bare NiSi(010), in the setting Pnma, whose b is the shortest axis, F atom (in F4Ta; bonded to Ta, and to Si of the surface) of reacted TaF5 (split into F4Ta (on Si) and F (on Si)), coverage 0.89 per nm²; r²SCAN+rVV10 (remark: the thin slab distorts; the surface is metastable, as it has a lower form; other products may be lower); r(F-Ta) 2.16 angstrom; F–Si bond length to the surface 1.74 angstrom; height relative to the topmost heavy atom of the surface before adsorption 1.6 angstrom